[rev-vdW-DF2//r2SCAN+rVV10] bare Pt(111) following chlorine adsorption, 11.2 × 10¹⁴ cm⁻² Cl added, reaction Cl(g) → Cl(surface), simulation cell with a 0.80 nm² cross-section parallel to the surface (remark: r2SCAN+rVV10 missed its lab check; a rebuilt layer, which a real surface needn't reach; r2SCAN+rVV10's magnetism here may be an artefact): mean reaction energy between zero coverage and this coverage = -2.54 eV
[HSE06//r2SCAN+rVV10] initially clean rutile TiO2(110) with 5.2 adsorbed HF molecules per nm², reaction HF(g) → HF(surface, split or whole), simulation cell with a 1.15 nm² cross-section parallel to the surface (remark: not checked against measurements; a rebuilt layer, which a real surface needn't reach; sensitive to the slab's thickness): mean reaction energy between zero coverage and this coverage = -1.23 eV, coverage-averaged reaction energy, 3.5 nm⁻² → this coverage = -1.04 eV
[r2SCAN+rVV10] bare Al(110) following oxygen adsorption, 2.2 × 10¹⁴ cm⁻² O added, reaction 1/2 O2(g) → O(surface), simulation cell with a 0.90 nm² cross-section parallel to the surface (remark: this method missed its lab check): mean reaction energy between zero coverage and this coverage = -4.36 eV, coverage-averaged reaction energy, 1.1 nm⁻² → this coverage = -4.46 eV
[RPBE//r2SCAN+rVV10] TiN(111), with a full layer of O in the places of the next N, after adsorbing 3.2 F per nm², reaction HF(g) → F(surface) + 1/2 H2(g), simulation cell with a 0.93 nm² cross-section parallel to the surface (remark: not checked against measurements; a rebuilt layer, which a real surface needn't reach): mean reaction energy between zero coverage and this coverage = -1.39 eV
[r2SCAN+rVV10] initially clean m-ZrO2(-111) after O → 2 F exchange at 3.0 O sites per nm², reaction O(surface) + 2 HF(g) → 2 F(surface) + H2O(g), simulation cell with a 1.33 nm² cross-section parallel to the surface (remark: not checked against measurements): mean reaction energy between zero coverage and this coverage = -2.36 eV, coverage-averaged reaction energy, 1.5 nm⁻² → this coverage = -2.12 eV
[RPBE//r2SCAN+rVV10] β-Si3N4(0001) carrying OH at 6.0 per nm² and NH at 6.0 per nm², with 2.0 OH per nm² converted to Cl, reaction OH(surface) + 1/2 Cl2(g) → Cl(surface) + 1/2 O2(g) + 1/2 H2(g), simulation cell with a 1.50 nm² cross-section parallel to the surface (remark: not checked against measurements; the starting surface has a lower form): mean reaction energy between zero coverage and this coverage = 1.69 eV
[HSE06//r2SCAN+rVV10] initially clean monoclinic HfO2(-111) with 10.7 HBr per nm² adsorbed, reaction HBr(g) → HBr(surface, split or whole), simulation cell with a 1.31 nm² cross-section parallel to the surface (remark: not checked against measurements; a rebuilt layer, which a real surface needn't reach): mean reaction energy between zero coverage and this coverage = -0.73 eV, coverage-averaged reaction energy, 6.9 nm⁻² → this coverage = -0.04 eV
[rev-vdW-DF2//r2SCAN+rVV10] bare Cu(111) following bromine adsorption, 13.7 × 10¹⁴ cm⁻² Br added, reaction Br(g) → Br(surface), simulation cell with a 0.66 nm² cross-section parallel to the surface (remark: r2SCAN+rVV10 missed its lab check; a rebuilt layer, which a real surface needn't reach): mean reaction energy between zero coverage and this coverage = -2.39 eV
[HSE06//r2SCAN+rVV10] α-quartz SiO2(0001) terminated by 9.7 geminal silanols per nm², after OH → Cl exchange of 9.7 per nm², reaction OH(surface) + 1/2 Cl2(g) → Cl(surface) + 1/2 O2(g) + 1/2 H2(g), simulation cell with a 1.44 nm² cross-section parallel to the surface (remark: not checked against measurements; a rebuilt layer, which a real surface needn't reach): mean reaction energy between zero coverage and this coverage = 2.21 eV
[rev-vdW-DF2//r2SCAN+rVV10] Si(111) with a full top-site H termination (one H per top Si atom) after adsorbing 2.6 HCl per nm², reaction HCl(g) → HCl(surface, split or whole), simulation cell with a 1.15 nm² cross-section parallel to the surface (remark: r2SCAN+rVV10 missed its lab check on metals; a rebuilt layer, which a real surface needn't reach): mean reaction energy between zero coverage and this coverage = -0.55 eV, coverage-averaged reaction energy, 1.7 nm⁻² → this coverage = -0.95 eV
[r2SCAN+rVV10] initially bare C-type (bixbyite) In2O3(111) after 2-for-1 substitution of Br for O at 1.7 O sites per square nanometer, reaction O(surface) + 2 HBr(g) → 2 Br(surface) + H2O(g), simulation cell with a 1.78 nm² cross-section parallel to the surface (remark: not checked against measurements): mean reaction energy between zero coverage and this coverage = -3.40 eV, coverage-averaged reaction energy, 0.6 nm⁻² → this coverage = -3.28 eV
[rev-vdW-DF2//r2SCAN+rVV10] Si0.5Ge0.5(100) with 0.8 O atoms per nm² adsorbed onto its 2×1 phase of doubly Cl-occupied dimers (one Cl on each atom), reaction O(g) → O(surface), simulation cell with a 1.23 nm² cross-section parallel to the surface (remark: r2SCAN+rVV10 missed its lab check on metals; a rebuilt layer, which a real surface needn't reach; one random arrangement of the alloy): mean reaction energy between zero coverage and this coverage = -6.59 eV
[RPBE//r2SCAN+rVV10] initially bare NiSi(010), in the setting Pnma, whose b is the shortest axis, after adsorbing 7.1 F per nm², reaction 1/2 F2(g) → F(surface), 1.13 nm² cell (remark: not checked against measurements; a rebuilt layer, which a real surface needn't reach; the starting surface has a lower form): mean reaction energy between zero coverage and this coverage = -3.82 eV, coverage-averaged reaction energy, 3.5 nm⁻² → this coverage = -3.53 eV
[HSE06//r2SCAN+rVV10] surface obtained by adsorbing 7.7 HBr per nm² on bare a-InGaZnO4, reaction HBr(g) → HBr(surface, split or whole), simulation cell with a 1.16 nm² cross-section parallel to the surface (remark: not checked against measurements; a rebuilt layer, which a real surface needn't reach; one patch of a glass that a learned potential made): mean reaction energy between zero coverage and this coverage = -1.61 eV, coverage-averaged reaction energy, 6.0 nm⁻² → this coverage = -0.97 eV
[rev-vdW-DF2//r2SCAN+rVV10] initially unpassivated, dimerized germanium (100) in the buckled p(2×2) structure, after adsorbing 12.5 nitrogen atoms per nm², reaction NH3(g) → N(surface) + 3/2 H2(g), simulation cell with a 1.28 nm² cross-section parallel to the surface (remark: r2SCAN+rVV10 missed its lab check on metals; a rebuilt layer, which a real surface needn't reach): mean reaction energy between zero coverage and this coverage = 0.96 eV
[HSE06//r2SCAN+rVV10] initially bare α-Al2O3(0001), after replacing 5.1 O per nm² by 2 Br each, reaction O(surface) + Br2(g) → 2 Br(surface) + 1/2 O2(g), 1.37 nm² cell (remark: not checked against measurements; a rebuilt layer, which a real surface needn't reach): mean reaction energy between zero coverage and this coverage = 0.95 eV
[RPBE//r2SCAN+rVV10] fluorine-terminated wurtzite ZnO(0001) with 5.6 F/nm² in bridging sites, after HF adsorption at 5.5 molecules/nm², reaction HF(g) → HF(surface, split or whole), simulation cell with a 1.08 nm² cross-section parallel to the surface (remark: not checked against measurements; a rebuilt layer, which a real surface needn't reach; the polar slab has an unscreened field): mean reaction energy between zero coverage and this coverage = -1.05 eV, coverage-averaged reaction energy, 3.7 nm⁻² → this coverage = -1.17 eV
[RPBE//r2SCAN+rVV10] N adsorbed on clean NiAl(110), coverage 17.3 nm⁻², reaction NH3(g) → N(surface) + 3/2 H2(g), simulation cell with a 0.92 nm² cross-section parallel to the surface (remark: r2SCAN+rVV10 missed its lab check; a rebuilt layer, which a real surface needn't reach): mean reaction energy between zero coverage and this coverage = 0.87 eV
[RPBE//r2SCAN+rVV10] bare Ir(111) following fluorine adsorption, 15.7 × 10¹⁴ cm⁻² F added, reaction F(g) → F(surface), simulation cell with a 0.76 nm² cross-section parallel to the surface (remark: r2SCAN+rVV10 missed its lab check): mean reaction energy between zero coverage and this coverage = -3.00 eV
[RPBE//r2SCAN+rVV10] Cl adsorbed on clean GaAs(110), coverage 13.3 nm⁻², reaction HCl(g) → Cl(surface) + 1/2 H2(g), simulation cell with a 1.35 nm² cross-section parallel to the surface (remark: r2SCAN+rVV10 missed its lab check on metals; a rebuilt layer, which a real surface needn't reach): mean reaction energy between zero coverage and this coverage = -0.29 eV